Simulation summary

Formula  Space group  Theory  Result
CsGdS2  P63/mmc  GGA-PBE  ρ 4.89 g/cm3; E_compound − E_competing phases -133 meV per atom; cohesion energy 4.48 eV/atom
Ni3CuLi4O8  C2/m  r2SCAN+U  net magnetic moment μ 0.06 μB/atom
Nb3TaO5  I-4m2  r²SCAN  net magnetic moment μ 0.00 μB/atom
TiAsSe  Immm  r2SCAN+rVV10  V/N 17.8 Å³/atom